Simulation summary

Task: estimate the r2SCAN with semicore states result for an O atom (bonded to 1 In, 1 Ga and 1 Zn at 1.86 to 2.12 Å) in In-Ga-Zn oxide (amorphous, 2:1:1 metal atomic ratio) (defect-free, quenched sample 7) (remark: such values missed their lab check; a learned potential made the glass).
Answer: quadrupole coupling C_Q of ¹⁷O 3.33 MHz

Q: What does r2SCAN meta-GGA give for the Ti-F complex (substitutional Ti and off-center substitutional F on two Al sites) in aluminum (space group Fm-3m) (108-site supercell, 3.52 Å apart, on lattice sites 3.99 Å apart, sharing 2 host neighbours, F beside 3 Al)?
A: The shortest F-Al distance is 1.89 Å and the displacement of F off the lattice site is 1.50 Å.

Q: What does rev-vdW-DF2 give for the band of the rock of NH2 bonded to Si (9 modes per cell) on β-Si3N4(0001) with 6.0 NH2 and 6.0 NH per nm² (1.5 nm² cell) (remark: not checked against measurements)?
A: The infrared intensity (per cell, field normal to the surface) is 0.1 km/mol.

Q: What does ωB97X-D3(BJ) give for gaseous CuH(hfac) (name: (hexafluoroacetylacetonato)hydridocopper)?
A: The Cu-H distance (center to ligand) is 1.488 Å, the shortest Cu-O distance (center to ligand) is 1.917 Å, the longest Cu-O distance (center to ligand) is 1.955 Å, the smallest H-Cu-O angle is 101 degrees, the largest H-Cu-O angle is 164 degrees and the O-Cu-O angle is 95 degrees.

Task: estimate the r2SCAN meta-GGA result for a Ga atom (bonded to 4 O; 3.44 Å from the defect) at interstitial H (charge -1; as a hydroxyl; nearest metals Zn at 2.5 Å, In at 2.6 Å, Zn at 2.6 Å, In at 3.0 Å and Zn at 3.0 Å) in low-density a-InGaZnO4 model with ρ = 4.75 g·cm⁻³ (remark: not checked against measurements; a learned potential made the glass; it may ionize in a larger cell; metals trap two of the electrons, and in HSE06 such forms are almost never as stable as charge +1; without the cell's charged background, about 0.2 eV higher per unit of positive charge; with the core hole its sign may differ).
Answer: initial-state Ga 1s binding-energy shift (relative to its element's mean in the defect-free film) -0.44 eV and initial-state Ga 1s binding-energy shift (relative to the same atom without the defect) -0.53 eV

Task: estimate the transition-state theory on r2SCAN+rVV10 result for the reaction OH* + benzotriazole → C6H4N3* + H2O on amorphous SiO2 with 4.1 OH per nm² (1.45 nm² cell, gas at 10 Pa) (remark: this method missed its lab check on sticking probabilities; one patch of a glass that a learned potential made; the slab has a lower form).
Answer: Arrhenius activation energy of the reaction from the adsorbed state (250 °C) 1.27 eV, log10 of the prefactor of the reaction from the adsorbed state in s⁻¹ (250 °C) 12.7, log10 of the rate constant of the reaction from the adsorbed state in s⁻¹ (250 °C) 0.4, log10 of the reverse rate constant in s⁻¹ (250 °C) 9.1 and log10 of the reaction probability per collision (250 °C) -5.4

Task: estimate the DFT-LDA result for Hf0.5Zr0.5O2 in the tetragonal P42/nmc structure with Lu replacing 18.8% of the cations, charge-balanced by vacancies on 4.69% of the O sites (stress-free, one quasi-random Hf13Zr13Lu6O61 cell) (remark: the same calculation in r2SCAN+rVV10 missed its lab check; nearer to cubic than to tetragonal).
Answer: mean static permittivity (at fixed strain) 30.1, lowest principal static permittivity (at fixed strain) 28.0, middle principal static permittivity (at fixed strain) 28.0 and highest principal static permittivity (at fixed strain) 34.4

Task: estimate the RPBE result for Mg at the Σ9 (114)[1-10] symmetric tilt grain boundary in bcc Mo (one solute atom per 0.84 nm²) (remark: only its sign in r2SCAN was checked against measurements).
Answer: Rice-Wang change in the work of separation per solute atom (negative if embrittling) (solute left where the cleavage finds it) -0.67 eV

Q: What does HSE06 on r2SCAN+rVV10 geometries give for tetragonal (P42/nmc) Hf0.5Zr0.5O2 with Ti on 6.25% of the cation sites (clamped to the polar phase's (111) plane at +2% biaxial strain, in its own lowest orientation, one quasi-random Hf15Zr15Ti2O64 cell) (remark: not checked against measurements; the tetragonal cell is distorted, and is tetragonal only on average)?
A: The highest filled level relative to the polar Pca21 film's (aligned at the anions) is -0.12 eV and the lowest empty level relative to the polar Pca21 film's (aligned at the anions) is 0.30 eV.

Task: estimate the r2SCAN-D4//ωB97X-D3(BJ) result for the gas-phase dissociative electron attachment e⁻ + NEt → CH3CHN⁻ + H (parent molecule: ethylnitrene) (remark: not checked against measurements).
Answer: thermochemical threshold energy at 0 K 0.81 eV

Q: What does a collision-limit estimate on ωB97M-V//PBE0-D3(BJ) give for the gas-phase reaction SnCl3Br → SnCl2Br + Cl (remark: not checked against measurements)?
A: The log10 of an upper bound on the high-pressure rate constant in s⁻¹ (200 °C) is -20.6, the log10 of an upper bound on the high-pressure rate constant in s⁻¹ (300 °C) is -14.0 and the log10 of an upper bound on the high-pressure rate constant in s⁻¹ (400 °C) is -9.3.

Q: What does ωB97M-V//r2SCAN+rVV10 give for Zr(NMe2)4 adsorbed on fluorinated wurtzite ZnO(10-10), with 11.9 F per nm² (coverage 0.50 per nm², intact) (remark: not checked against measurements; the surface is metastable, as it has a lower form; a bond of the surface opens)?
A: The adsorption energy (negative if bound) is -2.99 eV.

Task: estimate the r2SCAN+rVV10 result for a surface Cu atom (bonded to H and 9 Cu; 0.1 Å above the adsorbate-free surface's top heavy atom) beside intact adsorbed SiH(NMe2)3 on pristine copper (111) substrate (coverage 1.14 per nm²).
Answer: bond length Cu-H 1.70 Å, shortest bond length Cu-Cu 2.53 Å and longest bond length Cu-Cu 2.55 Å

Task: estimate the r2SCAN+rVV10 result for initially unpassivated cubic TaN(100) with fluorine adsorbed to an areal density of 20.8 atoms/nm² (0.77 nm² cell) (remark: a rebuilt layer, which a real surface needn't reach; r2SCAN+rVV10's magnetism here may be an artefact; the slab may be too thin; the starting surface has a lower form).
Answer: work function 5.84 eV and change in work function from the unmodified surface 2.72 eV

Task: estimate the r2SCAN ΔSCF on r2SCAN+rVV10 geometries result for a C atom (bonded to H and 2 C, and to Rh of the surface; one of 2 alike) of intact adsorbed MgCp2 on pristine rhodium (111) substrate (coverage 1.01 per nm²) (remark: its lab check passed, but had no case like this; partly dissociated, with a bond stretched by over 18%; at best metastable, as a reacted form is lower).
Answer: core-level C 1s binding energy (from the Fermi level, calibrated to one measured line) 283.95 eV

Q: What does rev-vdW-DF2 give for graphene with an adsorbed Ru_3 cluster (lowest form found, unreacted with the surface) (remark: the same calculation in r2SCAN+rVV10 missed its lab check)?
A: The binding energy per atom against isolated adatoms (positive if bound) is 1.53 eV, the energy to detach one atom as an isolated adatom is 2.80 eV, the energy per atom relative to the bulk metal is 3.80 eV and the binding energy per atom against free atoms (positive if bound) is 3.36 eV.

Task: estimate the rev-vdW-DF2 result for an ordered monolayer of the silanetriol C11H26O4Si (O-H* + R-Si(OH)3 → O-Si(OH)2R* + H2O, R = 11-hydroxyundecyl) on hydroxylated α-Al2O3(0001), with 15.3 bridging OH per nm² (3.41 molecules per nm², 2 per cell) (remark: this kind of calculation missed its lab check; such changes were mostly too negative; the silanes aren't cross-linked).
Answer: change in work function on coating (the step in the vacuum level, with no band bending) 1.78 eV

Q: What does r2SCAN+rVV10 give for the etch step *NH + HCl(g) → Cl (on 1 Ga) + *NH-H (HCl splitting its H-Cl bond) on GaN(10-10), with one NH2 on each top Ga and one H on each top N (0.99 nm² cell) (remark: the saddle covers only a later part of the step)?
A: The N-H distance at the transition state (a bond that the reaction forms) is 1.02 Å and the Cl-H distance at the transition state (a bond that the reaction breaks) is 2.03 Å.

Q: What does transition-state theory with Eckart tunneling on PBE0-D3(BJ)//ωB97X-D3(BJ) give for the gas-phase reaction HfCp2Cl2 + SiH(NH2)3 → HfHCpCl2 + Si(NH2)3(cyclo[CHCHCHCHCH]) (second reactant: a molecular model of a hydride on nitride; surface modeled: silicon nitride) (remark: not checked against measurements)?
A: The log10 of the rate constant in cm³ molecule⁻¹ s⁻¹ (100 °C, high-pressure limit) is -38.2, the log10 of the rate constant in cm³ molecule⁻¹ s⁻¹ (200 °C, high-pressure limit) is -33.5, the log10 of the rate constant in cm³ molecule⁻¹ s⁻¹ (300 °C, high-pressure limit) is -30.4 and the log10 of the rate constant in cm³ molecule⁻¹ s⁻¹ (400 °C, high-pressure limit) is -28.2.

Q: What does r2SCAN meta-GGA give for a Ga atom (with a share of the trapped electrons; neighbours O at 1.98, 1.99 and 2.20 Å; nearest metal Ga at 2.96 Å; 1.98 Å from the defect) at interstitial H (charge -1; as a hydroxyl; nearest metals Ga at 2.0 Å, Ga at 2.5 Å, Ga at 2.5 Å, Ga at 3.1 Å and Ga at 3.7 Å) in Ga2O3 (amorphous) (remark: not checked against measurements; a learned potential made the glass; metals trap two of the electrons, and in HSE06 such forms are almost never as stable as charge +1; without the cell's charged background, about 0.2 eV higher per unit of positive charge; with the core hole its sign may differ)?
A: The initial-state Ga 1s binding-energy shift (relative to its element's mean in the defect-free film) is -0.88 eV and the initial-state Ga 1s binding-energy shift (relative to the same atom without the defect) is -1.07 eV.

Task: estimate the scalar-relativistic CCSD(T) result for an isolated pair of neutral Kr and Ag atoms (lowest electronic state found, classical scattering by the repulsive part of the potential, by centre-of-mass energy) (remark: not checked against measurements; less sure, as one determinant describes the pair poorly).
Answer: momentum-transfer cross section (at 1000 eV) 1.72 Å² and momentum-transfer cross section (at 3000 eV) 0.894 Å²

Q: What does r2SCAN meta-GGA give for interstitial F in monoclinic HfO2 (space group P21/c) (net spin 1 μB at charge 0 and 0 μB at charge -1, in a metastable form at charge 0) (remark: such barriers missed their lab check, and real ones can be far lower)?
A: The classical capture barrier from the configuration-coordinate curves (electron capture at charge 0) is 0.91 eV.

Q: What does PBEsol ΔSCF on r2SCAN+rVV10 geometries give for clean MgO(100)?
A: The core-level O 1s binding energy (interior line, about 2 Å deep, from the vacuum level, calibrated to one measured line) is 534.04 eV.

Task: estimate the HSE06 hybrid DFT result for Mg replacing B in c-boron nitride (remark: not checked against measurements).
Answer: zero phonon line (electron capture at charge 0) 4.97 eV, relaxation energy (electron capture at charge 0) 0.43 eV, mean phonon energy (electron capture at charge 0) 138 meV, lower bound on the Huang Rhys factor (electron capture at charge 0) 3.1, classical barrier to nonradiative capture (electron capture at charge 0) 12.09 eV and emission peak if radiative (electron capture at charge 0) 4.54 eV